formula & symmetry & case & theory & remark & result \\
\hline
ZrPtNi₄ & #216 & neutral nickel vacancy defect, 24-atom supercell & HSE06 hybrid DFT & - & density of states within about 0.4 eV of the Fermi level 0.371 states/eV per atom; spin polarisation near the Fermi level -8.38 %; net spin moment of the cell 8.088 μB; largest spin moment on one atom 0.829 μB \\
Zr₇C₃N₄ & #8 & phosphorus on the nitrogen site (site 2 of 4), 1/12 substitution & HSE06 hybrid DFT & - & density of states within about 0.4 eV of the Fermi level 0.200 states/eV per atom \\
YFePdSi2 & I-4m2 & - & SevenNet-l3i5 (machine-learned potential) & - & formation energy -0.76 eV/atom \\
LaCoNi & #187 & - & r2SCAN meta-GGA & - & lattice constant a 3.974 Å; lattice constant c 4.100 Å \\
K₂InBiBr₆ & #146 & arsenic on the bismuth site, 1/4 substitution & r²SCAN+rVV10 & - & computed widest gap near the Fermi level 1.333 eV; computed gap between filled and empty levels 1.333 eV \\
YAl & - & (001) film, about 11 Å thick & HISS & - & density of states within about 0.2 eV of the Fermi level 0.602 states/eV per atom \\
Ti₂N₂O & #36 & - & TM & doubtful: it includes the strain energy of another functional's geometry & formation energy -1.75 eV/atom \\
RhO2 & Pa-3 & (110) surface, 5.1 Å film & r2SCAN meta-GGA & - & mean distance to the nearest neighbour 1.908 Å; distance between the film's outermost nuclei 4.735 Å; shortest distance between two atoms 1.845 Å \\
Fr2HgF2Cl2 & I4/mmm & (100) surface, 9.9 Å film & HISS & - & computed smallest direct gap 4.973 eV \\
V3CrPt12 & Im-3m & - & r2SCAN meta-GGA & - & bulk modulus 249 GPa \\
Rh₂ZnGe & #225 & - & PBEsol+DMFT & - & largest lasting moment of a d shell in the paramagnet 0.059 μB; largest instantaneous moment of a d shell 1.126 μB; mass enhancement of the quasiparticles 1.085 \\
Zr4Zn3Al & P4/mmm & neutral B interstitial, 32-atom cell & r2SCAN meta-GGA & - & density of states within about 0.4 eV of the Fermi level 0.602 states/eV per atom \\
Pb₆SSeTe₄ & #1 & indium on the lead site (next to 2 S and 4 Te), 1/18 substitution & HSE06 hybrid DFT & - & computed widest gap near the Fermi level 0.465 eV; computed gap between filled and empty levels 0.000 eV \\
MoWRh₄ & #2 & - & r2SCAN meta-GGA & - & volume 14.2 Å³/atom \\
Mg₄In₂N & #141 & (1 1 0) facet, t_film = 4.6 Å & r²SCAN+rVV10 & - & density of states within about 0.2 eV of the Fermi level 0.309 states/eV per atom \\
In₄Al₅GaAs₈Bi₂ & #5 & - & r2SCAN meta-GGA & - & formation energy -0.37 eV/atom \\
GaAlAsSb & #26 & (0 1 0) facet, t_film = 14.4 Å & WC & - & ionization potential 4.52 eV \\
Sc₃Ir₂Sn & #123 & neutral interstitial oxygen, 24-atom cell, chemical potentials of the pure elements & r2SCAN meta-GGA & - & formation energy -3.41 eV \\
SnTeS₄ & #31 & 2D form, 4L & PBEsol+D3(BJ) & - & electron affinity 5.20 eV \\
Au3In4 & I-43d & - & HSE06 hybrid DFT & doubtful & density of states within about 0.4 eV of the Fermi level 0.246 states/eV per atom \\
Rb2MgCl2Br2 & I4/mmm & (001) surface, 8.4 Å film & HSE06 hybrid DFT & - & ionization potential 6.87 eV \\
RbKZn2P2 & P-3m1 & (11-20) surface, 6.1 Å film & DFT-LDA & - & ionization potential 3.74 eV \\
CrAlF₆ & #148 & - & r²SCAN+rVV10 & - & computed band gap 3.25 eV \\
Co₂PtNi₂ & #139 & - & EAM (force field) & without LO-TO splitting & highest zone-center phonon 297 cm-1 \\
In₄NAs₃ & #115 & neutral nitrogen interstitial, 32-atom cell, chemical potentials of the pure elements & DFT (PBEsol) & doubtful & formation energy 0.56 eV \\
In₃Ga₃PAs₅ & #146 & - & rMGGAC & doubtful & computed band gap 1.30 eV \\
RbKAuAs & #40 & - & vdW-DF3-opt1 & - & computed band gap 1.01 eV \\
Rb₃Lu₂ScPo₆ & #12 & - & LC-ωPBE & - & transverse speed of sound in a polycrystal 1.614 km/s; elastic Debye temperature 159.5 K \\
Rb2KCoH6 & Fm-3m & (110) surface, 5.9 Å film & HSE06 hybrid DFT & - & computed band gap 2.83 eV \\
Ti2V2Ir & I4/mmm & - & mBEEF & - & density of states within about 0.2 eV of the Fermi level 0.976 states/eV per atom \\
Th3P4-type Pa₃As₄ & - & germanium on the arsenic site, 1/16 substitution & HSE06 hybrid DFT & doubtful: it includes the strain energy of another functional's geometry & substitution energy 1.07 eV \\
SrAgBi & #216 & - & SevenNet-l3i5 (machine-learned potential) & - & shear modulus (Hill average) 11.60 GPa; Young's modulus (Hill average) 31.89 GPa; elastic constant C11 59.09 GPa; elastic constant C12 34.15 GPa; elastic constant C44 11.05 GPa; Poisson's ratio (Hill average) 0.375 \\